[HSE06] orthorhombic-I ZrO2 [Pbca]: theoretical band gap = 5.4 eV; vs observed: ZrO2 (phase not stated): band gap = 6.0 eV (298 K)